First-principles data

When monoclinic K₂Ge₂Se₅ (P2₁/c, No. 14) is calculated with MACE-MPA-0 (machine-learned potential), the E_form is -0.71 eV per atom.
We ran GGA-PBEsol on orthorhombic B₃AlSb₃As (Pmm2, No. 25) and found that its minimum optical phonon frequency ω_min at the Γ point (imaginary modes negative) is 53.68 cm⁻¹.
When LiLuPtGe (F-43m) (on the lattice of LiLuNiGe) is calculated with GGA-PBEsol, the Hill-averaged Poisson ratio is 0.328, the polycrystalline longitudinal elastic wave velocity vl is 4.735 km s⁻¹, the shear sound speed (polycrystalline) is 2.393 km s⁻¹ and the elastic-constant Debye temperature TD is 328.0 K.
We ran OFR2 on trigonal Ga₃Al₅N₇P (P3m1, No. 156) and found that its cell volume per atom is 11.7 A^3/atom.
We ran r²SCAN on orthorhombic barium copper oxide BaCu₂O₃ (Cmmm, No. 65) ((001) plane strained biaxially by -0.5%) and found that its cell volume per atom is 14.9 A^3/atom.
We ran r²SCAN on V8Mo (I4/mmm) and found that its cell volume per atom is 13.5 A^3/atom.
When tetragonal Ag₂Ir₅ intermetallic (I4/mmm, No. 139) is calculated with DFT-LDA, the N(E) within ~0.2 eV of EF is 0.819 states/eV per atom.
We ran PET-OMat-S (machine-learned potential) on monoclinic MnFe₂PtNi₂ intermetallic (C2/m, No. 12) (remark: without LO-TO splitting) and found that its ω_max(Γ) is 258 cm⁻¹.
We ran DD-PBE0 on tetragonal Lu₃O₄I (P4/mmm, No. 123) and found that its calculated band gap is 2.85 eV.
We ran PBEsol+DMFT on orthorhombic barium cuprate (Cmmm, No. 65) (uniaxial strain ∥ [010]: +1.6%, transverse dimensions constant) and found that its largest paramagnetic-state d-shell local moment at long times is 0.796 μ_B and its largest instantaneous d-shell magnetic moment is 0.922 μ_B.
When AgCo8 (I4/mmm) is calculated with r²SCAN, the total magnetic moment per atom is 1.58 μ_B/atom.
We ran SevenNet-l3i5 (machine-learned potential) on tetragonal NbNi₈ intermetallic (I4/mmm, No. 139) ((100) plane strained biaxially by +0.75%) and found that its E_strained − E_unstrained is 1.217 meV/atom and its mean in-plane normal stress in the tension-positive convention is 2.255 GPa.
When monoclinic SrCaSnPbTe₄ (P2/m, No. 10) is calculated with GGA-PBEsol, the cell volume per atom is 33.3 A^3/atom.
When BaMgTe2 (P4/mmm) is calculated with PET-OMAD-S (machine-learned potential), the elastic stiffness constant C44 is 10.95 GPa, the Hill-averaged Poisson ratio is 0.290, the polycrystalline longitudinal elastic wave velocity vl is 3.632 km s⁻¹, the shear sound speed (polycrystalline) is 1.975 km s⁻¹ and the elastic-constant Debye temperature TD is 199.9 K.
We ran DFT-LDA on cubic FeIr₃ intermetallic (Pm3̄m, No. 221) (keeping the UIr₃ lattice) and found that its elastic-constant Debye temperature TD is 314.9 K.
We ran HSE on Pt6In8Si (R-3) and found that its N(E) within ~0.4 eV of EF is 0.199 states/eV per atom.